- monoclinic Sc2GeSiO7 (space group Cm, #8): rigid-ion Morse (force field) lowest zone-centre optic mode frequency (negative when imaginary) 108.2 cm^-1